DFT results

zinc-blende GaAs (F-43m), S on As's site next to Si on As's site, charge 0, atom: S with 4 Ga at 2.46 to 2.54 Å, part of the defect by PBEsol ΔSCF on r2SCAN geometries (remark: such values missed their lab check, which had only other elements; one k-point can split like atoms by about 0.3 eV) -> core-level S 2p binding-energy shift (relative to S on As's site at charge +1) -0.26 eV